Computed values

methylated amorphous SiO2 (a model of SiOCH), with 2.8 Si-CH3 and 1.4 OH per nm², RuO4 adsorbed on a full inhibitor layer of methanesulfonic acid (bound by MeSO3H + OH* → CH3SO3* + H2O; 0.7 per nm²), 1.45 nm² cell by transition-state theory on optB88-vdW//r2SCAN+rVV10 (remark: not checked against measurements; one patch of a glass that a learned potential made; the slab may have a lower form; with estimated vibrations) → kB T² d ln k_des/dT for molecular desorption at 250 °C 0.50 eV, lg(k_des/s⁻¹), molecular desorption, T = 150 °C 9.5, lg(k_des/s⁻¹), molecular desorption, T = 250 °C 10.6, lg(k_des/s⁻¹), molecular desorption, T = 350 °C 11.4
bare Cu(111), tetrakis(dimethylamido)hafnium adsorbed on a full inhibitor layer of 1,2,4-triazole (bound by triazole → C2H2N3* + ½ H2; 5.4 per nm²), 1.48 nm² cell by transition-state theory on rev-vdW-DF2//r2SCAN+rVV10 (remark: not checked against measurements; with estimated vibrations) → kB T² d ln k_des/dT for molecular desorption at 250 °C 1.67 eV, lg(k_des/s⁻¹), molecular desorption, T = 150 °C 2.4, lg(k_des/s⁻¹), molecular desorption, T = 250 °C 6.2, lg(k_des/s⁻¹), molecular desorption, T = 350 °C 8.8
amorphous Al₂O₃ surface bearing 7.2 OH groups per nm², HfCl4 adsorbed on a full inhibitor layer of bis(dimethylamino)dimethylsilane (bound by SiMe2(NMe2)2 + H* → SiC4H12N* + C2H7N; 1.8 per nm²), less one molecule per cell,, 1.11 nm² cell by transition-state theory on r2SCAN+rVV10 (remark: not checked against measurements; one patch of a glass that a learned potential made; the slab has a lower form; with estimated vibrations) → kB T² d ln k_des/dT for molecular desorption at 250 °C 2.59 eV, log10 of the pre-exponential for desorption of the adsorbed molecule without reaction, in s⁻¹, at 250 °C 17.0, lg(k_des/s⁻¹), molecular desorption, T = 150 °C -13.8, lg(k_des/s⁻¹), molecular desorption, T = 250 °C -7.9, lg(k_des/s⁻¹), molecular desorption, T = 350 °C -3.9
TiN(100) (clean surface), WCl5 adsorbed on a full inhibitor layer of aniline (bound by aniline → C6H6N* + ½ H2; 4.5 per nm²), 1.78 nm² cell by transition-state theory on optB88-vdW//r2SCAN+rVV10 (remark: not checked against measurements; its electronic state is in doubt; the adsorbed precursor is ionized, so this holds only at about one per cell; with estimated vibrations) → kB T² d ln k_des/dT for molecular desorption at 400 °C 0.74 eV, lg(k_des/s⁻¹), molecular desorption, T = 250 °C 9.8, lg(k_des/s⁻¹), molecular desorption, T = 400 °C 11.5, lg(k_des/s⁻¹), molecular desorption, T = 550 °C 12.4
a-Si₃N₄ with 4.3 NH₂/nm² and 4.3 NH/nm², tetrakis(dimethylamido)hafnium adsorbed on a full inhibitor layer of trichloro(propyl)silane (bound by Si(nPr)Cl3 + H* → SiC3H7Cl2* + HCl; 2.6 per nm²), 1.16 nm² cell by transition-state theory on HSE06-D3(BJ)//r2SCAN+rVV10 (remark: not checked against measurements; one patch of a glass that a learned potential made; the slab has a lower form; with estimated vibrations) → kB T² d ln k_des/dT for molecular desorption at 250 °C 0.71 eV, lg(k_des/s⁻¹), molecular desorption, T = 150 °C 10.6, lg(k_des/s⁻¹), molecular desorption, T = 250 °C 12.2
clean (0001) surface of ruthenium, bis(ethylcyclopentadienyl)ruthenium adsorbed on a full inhibitor layer of bis(dimethylamino)dimethylsilane (bound by SiMe2(NMe2)2 → SiC6H17N2* + ½ H2; 1.9 per nm²), less one molecule per cell,, 1.57 nm² cell by transition-state theory on rev-vdW-DF2//r2SCAN+rVV10 (remark: not checked against measurements; with estimated vibrations) → kB T² d ln k_des/dT for molecular desorption at 250 °C 0.89 eV, lg(k_des/s⁻¹), molecular desorption, T = 150 °C 7.6, lg(k_des/s⁻¹), molecular desorption, T = 250 °C 9.7, lg(k_des/s⁻¹), molecular desorption, T = 350 °C 11.0
amorphous HfO₂ surface bearing 6.7 OH groups per nm², methanesulfonic acid adsorbed, 1.19 nm² cell by transition-state theory on rev-vdW-DF2//r2SCAN+rVV10 (remark: not checked against measurements; one patch of a glass that a learned potential made) → kB T² d ln k_des/dT for molecular desorption at 250 °C 0.98 eV, lg(k_des/s⁻¹), molecular desorption, T = 150 °C 6.1, lg(k_des/s⁻¹), molecular desorption, T = 250 °C 8.4, lg(k_des/s⁻¹), molecular desorption, T = 350 °C 9.9, lg(k_des/s⁻¹), molecular desorption, T = 450 °C 11.0
clean (110) surface of tungsten, Mo(CO)6 adsorbed on a full inhibitor layer of acetylacetone (enol) (bound by Hacac → C5H7O2* + ½ H2; 2.7 per nm²), less one molecule per cell,, 1.48 nm² cell by transition-state theory on rev-vdW-DF2//r2SCAN+rVV10 (remark: not checked against measurements; the adsorbed molecule has taken so much charge that it has all but reacted; with estimated vibrations) → kB T² d ln k_des/dT for molecular desorption at 250 °C 4.83 eV, lg(k_des/s⁻¹), molecular desorption, T = 150 °C -38.1, lg(k_des/s⁻¹), molecular desorption, T = 250 °C -27.0, lg(k_des/s⁻¹), molecular desorption, T = 350 °C -19.6